First-principles data

Calculations on Fe4Co2PdNi [P4mm] (-1% uniaxial strain along [110]) with DFT (PBEsol) yield a cell length a of 2.657 Å, a c of 13.03 Å, a mass per unit volume of 9.146 g/cm³, an average nearest-neighbour interatomic distance of 2.449 Å, a minimum first-shell coordination distance d_min of Co of 2.379 Å and a distance from cobalt to the furthest atom in its first coordination sphere of 2.953 Å.
With rVV10, we obtain for Ti2ZrSe2Te4 [P3m1, No. 156] ((0001) biaxial strain, ε = +0.8%) a D(E) averaged from about 0.2 eV below to about 0.2 eV above EF of 0.729 states/eV per atom, a strain-induced change in total energy of 1.143 meV atom⁻¹ and an average of the two in-plane principal stresses (tension taken as positive) of 0.719 GPa.
With HSE06 hybrid DFT, we obtain for RaSr2Cd6As6 [P-31m] a calculated energy gap of 0.78 eV.
Calculations on Fe5BPb2 [I4/mcm, No. 140] with r2SCAN meta-GGA yield a calculated energy gap of 0.00 eV.
With PET-OMAD-S (machine-learned potential), we obtain for Ag5Cu3 [P2/m, No. 10] ((001) biaxial strain, ε = -0.8%) a strain-induced change in total energy of 0.885 meV atom⁻¹ and an average of the two in-plane principal stresses (tension taken as positive) of -1.188 GPa.
With DFT-LDA, we obtain for SnPd2Cu [P4/mmm, No. 123] a ΘD (elastic) of 308.6 K.
With r2SCAN+D3(BJ), we obtain for Ag2CdSiS2Se2 [C2, No. 5] (uniaxial strain ∥ [010]: -1.6%) a mh* (harmonic average over directions) of 1.027 mₑ.
Calculations on CrMn2I6 [C2/m] (-0.5% biaxial strain in the (001) plane) with BEEF-vdW yield a mean atomic volume of 36.9 Å³/atom.
With SevenNet-0 (machine-learned potential), we obtain for In3NbP2Cl2 [Fmm2] (remark: doubtful: it includes the strain energy of another functional's geometry) an E_f of -0.35 eV/atom.
Calculations on Zr2Pd2InP [I-42d, No. 122] ((100) biaxial strain, ε = +2.25%) with DFT-LDA yield a mean atomic volume of 19.2 Å³/atom.
Calculations on Zr2GePTe2 [P-4m2, No. 115] with HSE06+D3(BJ) yield a D(E) averaged from about 0.2 eV below to about 0.2 eV above EF of 0.183 states/eV per atom.
With r2SCAN+D3(BJ), we obtain for NpOI [P4/nmm, No. 129] a net magnetization of 1.33 μ_B/atom.
Calculations on Sr2CoN2O8 [C2/m, No. 12] (at a pressure of 4 GPa) with r2SCAN meta-GGA (remark: doubtful: the cells may be in different spin or electronic states, so their differences needn't come from the stated change) yield a distance from oxygen to the furthest atom in its first coordination sphere of 1.435 Å and a relative volume change of -5.752 %.
With PBEsol+SOC, we obtain for VRuCrPt [Pmmm, No. 47] a calculated energy gap of 0.00 eV.
With DFT (PBEsol), we obtain for Cd2Al2O5 [R3m, No. 160] a mean atomic volume of 11.7 Å³/atom.
With r2SCAN meta-GGA, we obtain for LiZr3C2 [P63/mmc] a D(E) averaged from about 0.4 eV below to about 0.4 eV above EF of 0.544 states/eV per atom.
Calculations on LuInSc2Tl4Se8 [C2/m, No. 12] with r2SCAN meta-GGA yield a mean atomic volume of 27.0 Å³/atom.
Calculations on NdSe3 [Cmcm] (on the lattice of NdTe3) with HSE06+D3(BJ) yield a calculated energy gap of 0.00 eV.
With r2SCAN-L, we obtain for Rh2O3(II)-type Fe2O3 (uniaxial strain ∥ [100]: +1%) a D(E) averaged from about 0.4 eV below to about 0.4 eV above EF of 0.785 states/eV per atom, a spin polarization ratio near the Fermi energy of -11.61 % and a max. atomic spin moment ms of 3.984 μB. When unstrained Fe2O3 (α, R-3c) is measured, the ordered moment is 4.9 μB (for Fe).
Calculations on BiRuO3 [Pm-3m, No. 221] with r2SCAN meta-GGA yield a mean atomic volume of 12.4 Å³/atom.
With r2SCAN meta-GGA, we obtain for Zr3NbGa2C2 [P-3m1, No. 164] a cell length a of 3.280 Å, a c of 27.97 Å, a mass per unit volume of 6.755 g/cm³ and an average nearest-neighbour interatomic distance of 2.427 Å.
With PET-OMat-S (machine-learned potential), we obtain for ScAuTe2 [R-3m, No. 166] a mean atomic volume of 26.7 Å³/atom.
Calculations on K2CuAgHf2Te6 [Amm2, No. 38] with r2SCAN meta-GGA (remark: doubtful: two programs disagree under PBEsol) yield a refractive index n (λ = 193 nm) of 1.929.
Calculations on Mg3WPd12 [P4/mmm, No. 123] (at a pressure of 6 GPa) with r2SCAN meta-GGA yield a D(E) averaged from about 0.4 eV below to about 0.4 eV above EF of 0.663 states/eV per atom.